Computed values

Task: estimate the DD-PBE0 on HSE06 geometries result for a S-on-O substitution in IGZO (InGaZnO4) (P2/m) (Ga and Zn ordered in rows, charge +3, spin 1/2, on the O site with 3 In and 1 Zn at a mean 2.12 Å, about C1 symmetry, nucleus: Zn with 3 O at 1.85 to 1.99 Å and 1 S at 2.37 Å, 2.37 Å from the atom with the most spin) (remark: this charge is never the stable one; the isotropic part lacks core polarization).
Answer: a_iso(⁶⁷Zn) -3.10 MHz and ⁶⁷Zn dipolar hyperfine coupling T (A∥ = a_iso + 2T) 3.11 MHz

Q: What does PBEsol on HSE06 geometries give for N on O's site next to N on O's site in wurtzite ZnO (P63mc) (charge -1, spin 1/2, about Cs symmetry, nucleus: Zn with 2 N at 1.95 to 1.96 Å and 2 O at 2.01 Å, 1.95 Å from the atom with the most spin) (remark: the isotropic part lacks core polarization)?
A: The a_iso(⁶⁷Zn) is -42.3 MHz and the ⁶⁷Zn dipolar hyperfine coupling T (A∥ = a_iso + 2T) is 9.52 MHz.

Task: estimate the hybrid DFT (HSE06) result for Zn on Si's site next to a vacancy of Si in diamond cubic Si (Fd-3m) (charge -1, spin 1/2, about Cs symmetry, nucleus: Zn with 6 Si at 2.72 to 2.78 Å, part of the defect, 2.78 Å from the atom with the most spin) (remark: the isotropic part lacks core polarization).
Answer: a_iso(⁶⁷Zn) -45.6 MHz and ⁶⁷Zn dipolar hyperfine coupling T (A∥ = a_iso + 2T) 1.76 MHz